DFT results

* K1 N1 Se1 Sr2 in P4/mmm, No. 123: GGA-PBEsol formation energy -0.84 eV/atom
* SrCaCdAsSb in Cmc21: MS1 formation energy -0.95 eV/atom
* In4PBi2Sb in P-4m2: PET-OMAD-S (machine-learned potential) formation energy 0.00 eV/atom
* I1 S1 Sb1 in C2/m, No. 12: MACE-MPA-0+D3(BJ) (machine-learned potential) formation energy -0.56 eV/atom; vs observed: I1 S1 Sb1 (phase not stated): formation enthalpy = -25.4 kcal/mol (vapour pressure measurement)